First-principles data

Within PBEsol on HSE06 geometries, a pair made of the O interstitial and the H interstitial in 4H-SiC (4H polytype, charge 0, spin 1/2, about C1 symmetry, nucleus: C with 4 Si at 1.89 Å, 3.62 Å from the atom with the most spin) (remark: this charge is never the stable one) is found to have a ¹³C Fermi contact term a of 34.5 MHz, a ¹³C anisotropic hyperfine parameter b (A∥ = a + 2b) of 0.14 MHz and a net spin within the atom's Voronoi cell of 0.006 electrons. Interstitial N in C [Fd-3m] (charge 0, spin 1/2, about C2v symmetry, nucleus: C with 1 N at 1.38 Å and 3 C at 1.49 to 1.60 Å, 2.17 Å from the atom with the most spin, mean of 2 alike) was studied in r2SCAN on HSE06 geometries (remark: in a test radical the isotropic part was over 25% off the all-electron value), where its ¹³C Fermi contact term a equals 63.3 MHz and its ¹³C anisotropic hyperfine parameter b (A∥ = a + 2b) equals 5.27 MHz. Within DD-PBE0 on HSE06 geometries, O-site C in alpha-Al2O3 (charge +1, spin 1/2, about C1 symmetry, nucleus: C with 1 O at 1.56 Å and 3 Al at 1.94 to 2.06 Å, part of the defect and with the most spin) (remark: this charge is never the stable one) is found to have a ¹³C Fermi contact term a of 61.2 MHz, a ¹³C anisotropic hyperfine parameter b (A∥ = a + 2b) of 70.5 MHz and a net spin within the atom's Voronoi cell of 0.691 electrons.